rhombohedral SrCeN2 in R-3m, temperature: 300; Boltzmann equation in PET-OMat, on a structure that the potential relaxed and DFT didn't; coherence (tunnelling) conductivity normalised to total κL at 300 K (BTE, MLIP force constants) 4 %; four-phonon scattering fraction for heat-carrying phonons at 300 K (BTE, MLIP) 7 %; Λ50 at 300 K (phonon BTE, MLIP) 12.4 nm
hexagonal ScRuGe in P-62m; isotropic Eliashberg theory in PBEsol; isotropic Migdal–Eliashberg critical temperature 0.0 K
WC-type ZrSe; r2SCAN; formation energy per atom -1.6 eV/atom
cubic CuHg in Pm-3m; r2SCAN; mass density 13.57 g/cc; crystal binding energy relative to isolated atoms 1.99 eV/atom; electronic DOS g(EF) 0.252 per eV per atom